pristine W(110), HfCl4 adsorbed on a full inhibitor layer of diethyl sulfide (bound by Et2S → C2H5S* + C2H5*; 2.7 per nm²), less one molecule per cell,, 1.48 nm² surface unit cell by r2SCAN+rVV10 => shortest distance from the molecule's Hf to the surface's W 3.17 Å, shortest distance from the molecule's Cl to the surface's W 2.55 Å, height of the precursor Hf atom above the topmost heavy atom of the undisturbed layer -1.6 Å, net Bader charge of the adsorbed molecule -0.73 e